Compound & Space group & Case & Functional & Remark & Result \\
\hline
Ta₂Nb₂AsP₃ & C2 & Hf-on-Nb substitution (HfNb) (site 1 of 2), 12.5% Hf & vdW-DF-cx & - & density of states within about 0.4 eV of the Fermi level 0.261 states/eV per atom \\
TiCu & P-6m2 & (11-20) surface, 5.4 Å film & GGA-PBE & - & mean distance to the nearest neighbour 2.492 Å; distance between the film's outermost nuclei 4.162 Å; shortest distance between two atoms 2.413 Å \\
MgZnSe2 & P63mc & (10-10) surface, 10.8 Å film & PBE0@PBE & - & electron affinity 3.4 eV \\
Sn₂GeN₄ & P2₁/m & - & GGA-PBEsol & doubtful & hole mass (harmonic mean over directions) 4.247 m_e \\
LiSbSe₂ & - & S-on-Se substitution (SSe) (6-fold site) in a sheet, 1 in 16 & GGA-PBE & doubtful: it includes the strain energy of another functional's geometry & substitution energy -0.1 eV \\
Sc₃CdAg₂Sn₃ & Amm2 & - & GGA-PBEsol & - & mean distance from Cd to its 12 nearest neighbours 3.119 Å \\
ordered ZnS₀.₅Se₀.₅ & P6₃mc & - & GGA-PBEsol & - & lattice constant a 3.878 Å; lattice constant c 12.72 Å; density 4.847 g/cm³; mean distance to the nearest neighbour 2.346 Å; shortest distance between two atoms 2.312 Å \\
Bi3SbSeTe5 & Cm & - & SevenNet-l3i5+D3(BJ) (machine-learned potential) & without LO-TO splitting & top optical phonon 156 cm-1 \\